InGaZnO₄ in the amorphous state, O atom (bonded to 1 In, 2 Ga and 1 Zn; 3.63 Å from the defect) at interstitial H (charge -1; as a hydroxyl; nearest metals Ga at 2.5 Å, Ga at 2.7 Å, In at 2.8 Å, Ga at 3.2 Å and Zn at 3.2 Å) by LAK on r2SCAN geometries (remark: such values missed their lab check; a learned potential made the glass; it may ionize in a larger cell; metals trap two of the electrons, and in HSE06 such forms are almost never as stable as charge +1; includes a lasting rearrangement of the glass) => ¹⁷O quadrupole coupling C_Q (eQV_zz/h) -2.20 MHz
amorphous In-Ga-Zn oxide (In:Ga:Zn = 1:2:1), O atom (neighbours Ga at 1.82 Å (which has 4 O), Ga at 2.02 Å (4 O), In at 2.12 Å (5 O); 2.57 Å from the defect) at interstitial H (charge -1; as H on metal; nearest metals Ga at 1.6 Å, Ga at 2.4 Å, Ga at 2.7 Å, Ga at 2.8 Å and Zn at 3.4 Å) by r2SCAN (remark: such values missed their lab check; a learned potential made the glass; usually not the lowest form at this charge) => ¹⁷O quadrupole coupling C_Q (eQV_zz/h) 4.20 MHz, quadrupole asymmetry parameter η 0.35
amorphous 2:1:1 indium-gallium-zinc oxide, O atom (neighbours Zn at 1.99 Å (which has 4 O), In at 2.07 Å (5 O), In at 2.24 Å (6 O); 2.63 Å from the defect) at interstitial H (charge -1; as H on metal; nearest metals In at 1.7 Å, In at 2.1 Å, Zn at 2.5 Å, In at 3.2 Å and In at 3.4 Å) by r2SCAN (remark: such values missed their lab check; a learned potential made the glass; usually not the lowest form at this charge; includes a lasting rearrangement of the glass) => ¹⁷O quadrupole coupling C_Q (eQV_zz/h) -2.78 MHz, quadrupole asymmetry parameter η 0.83